With DFT (r2SCAN), we obtain for tetragonal CsAuI3 in I4/mmm, tetragonal (remark: or more) a maximum directional electron effective mass of 50 m₀. Calculations on BiSbO2I2 in Pmma, orthorhombic with r²SCAN+D4 (remark: or more) yield a maximum directional electron effective mass of 50 m₀. With r²SCAN+D4, we obtain for BiBr3 in Immm (remark: or more) a maximum directional electron effective mass of 50 m₀. With r²SCAN+D4, we obtain for tungstic oxide (WO3) in I4mm, tetragonal (remark: or more) a maximum directional electron effective mass of 50 m₀ and a hole effective mass in the heaviest direction of 50 m₀. In experiments on WO3 (P21/c), the electron mass is 0.9 m_e (298 K, approximate value).